Simulation summary

Q: What does r2SCAN give for an O atom (bonded to 1 In, 1 Ga and 2 Zn; 3.09 Å from the defect) at an O vacancy (charge 0; the missing O was bonded to 1 In, 1 Ga and 2 Zn; nearest metals Ga at 1.5 Å, Zn at 1.7 Å, In at 2.3 Å, Zn at 2.6 Å and Zn at 3.3 Å) in am-InGaZnO4 (remark: not checked against measurements; a learned potential made the glass; with the core hole its sign may differ)?
A: The initial-state O 1s core-level binding energy shift relative to the O average in the defect-free film is 0.46 eV and the initial-state O 1s core-level shift (CLS) from the same atom's binding energy in the pristine structure is -0.14 eV.